Computed values

| formula | space group | functional | remark | mixing enthalpy with respect to P-3m1 SnSe2 and P-3m1 WSe2 [meV per atom] |
|---|---|---|---|---|
| SnW3Se8 | No. 164 | r2SCAN+rVV10 | doubtful: the cell and its end members may not have kept one structure | 123.1 |